Calculated properties

## YAl₃N₄ (Cm, no. 8), Bi dopant on an Y site (Bi_Y), chemically ordered alloy
r2SCAN results
bismuth Bader net charge at a total defect charge of +2: 1.85 e
bismuth Bader net charge at a total defect charge of +1: 1.56 e
bismuth Bader net charge at a total defect charge of 0: 1.38 e
bismuth Bader net charge at a total defect charge of -1: 0.91 e